Simulation summary

CuLiO₂ [P6₃mc]; r²SCAN; energy of formation: -1.23 eV per atom
Dy₄O₉Ra₃ [P6̄2c], no spin; r²SCAN; energy of formation: -3.38 eV per atom
AuBiLiNa [Pmmn]; r2SCAN+rVV10; energy of formation: -0.41 eV per atom
Cl₆CrInRb₂ [Fm3̄m]; r2SCAN+U+rVV10; energy of formation: -1.68 eV per atom
Bi₂Cs₂Pb [Ibam]; r²SCAN; energy of formation: -0.38 eV per atom
KPt₂Si [P4/mmm], no spin; r²SCAN; energy of formation: -0.43 eV per atom
Ba₃Nb₄O₁₂ [Im3̄m]; r²SCAN; energy of formation: -3.11 eV per atom
Cl₅CsW [C2/m]; r2SCAN+rVV10; energy of formation: -1.46 eV per atom
BaHgO₂ [P3̄1m]; r2SCANh; energy of formation: -1.70 eV per atom
B₂CaOsRh₂ [Cmmm]; r²SCAN; energy of formation: -0.51 eV per atom
GdVO4 [I41/a]; r²SCAN; energy of formation: -3.23 eV per atom
Li2Ta2CN2 [P63mc], no spin; r²SCAN; energy of formation: -0.96 eV per atom